* amorphous SiO2 surface bearing 4.1 OH groups per nm², reaction O-H* + Mo(PhEt)2 → O-Mo(PhEt)(PhEt·H)* (Mo(PhEt)2 = bis(ethylbenzene)molybdenum) at a full inhibitor layer of (dimethylamino)trimethylsilane (bound by SiMe3(NMe2) + H* → SiC3H9* + C2H7N; 2.8 per nm²), less one molecule per cell,, 1.45 nm² supercell: r2SCAN+rVV10 (remark: not checked against measurements; a spectator ligand has slipped on or left its metal; from a constrained structure, not a true saddle; one patch of a glass that a learned potential made; the slab has a lower form) transition-state energy referenced to the reactants at infinite separation 1.62 eV, E_a from the adsorbed state 2.49 eV, change in transition-state energy due to the inhibitor (inhibited − uninhibited, most favorable site on each) 1.72 eV